Computed values

## clean Si(001)-2×1 with a single Ga atom immediately beneath the site, reaction SiH3CH3(g) → SiH2CH3* + H* (dissociative adsorption) at the two atoms of one dimer (bare Si and bare Si), cell cross-section 2.36 nm² parallel to the surface
RPBE//r2SCAN+rVV10 results
remark: not checked against measurements
precursor-state adsorption energy before reaction (negative = bound): 0.09 eV
overall reaction energy, from the separated reactants to the product: -1.62 eV

## silanol-terminated SiO₂(101) in the α-cristobalite structure, α_OH = 4.9 OH/nm² (single silanols only), reaction O-Si(nPr)(OMe)2* + H → O-Si(OMe)2* + C3H8 (ligand's removal by a hydrogen atom; following O-H* + Si(nPr)(OMe)3 → O-Si(nPr)(OMe)2* + MeOH; the grafted Si is bonded to one O of the surface), cell cross-section 1.63 nm² parallel to the surface
rev-vdW-DF2//r2SCAN+rVV10 results
remark: not checked against measurements
precursor-state adsorption energy before reaction (negative = bound): -0.03 eV
reaction energy after desorption of the gaseous product, relative to the separated reactants: -0.55 eV
reaction energy to the adsorbed product state, referenced to the separated reactants, before desorption: -0.82 eV
product desorption energy: 0.27 eV